First-principles data

formula	symmetry	case	theory	remark	result
zinc-blende InAs	F-43m	Te substituting for In, 1 in 16	revTPSS	doubtful: it includes the strain energy of another functional's geometry	substitutional energy 2.42 eV
tetragonal NpS₂(001) slab	P4/nmm, tetragonal	22.4-Å-thick slab	HISS	-	calculated band gap Eg 0.00 eV